scalar-relativistic MP2 run on an isolated pair of neutral Ni and Sr atoms, lowest electronic state found, head-on collision, by centre-of-mass energy (remark: not checked against measurements; far from CCSD(T), as second order isn't enough) finished: apsis of the collision at 1 eV = 1.613 angstrom, apsis of the collision at 3 eV = 1.548 angstrom, apsis of the collision at 10 eV = 1.417 angstrom, apsis of the collision at 30 eV = 1.239 angstrom